When substitutional F on the O site in silver metaphosphate (P2_1/c) (site 4e at 0.38 0.73 0.06, in the growth that favours it most) is calculated with r2SCAN with HSE06 band edges, the energy of defect formation with the Fermi level at the gap centre is 1.03 eV.
We ran DD-RSH-CAM on an Ag interstitial defect in indium phosphide and found that its (+1/0) donor level below the conduction band is 0.00 eV.